* ZrV3Co4Ge4 (Pm): MACE-MPA-0 (machine-learned potential) softest optical mode frequency at q = 0 (negative if unstable) 68.03 cm^-1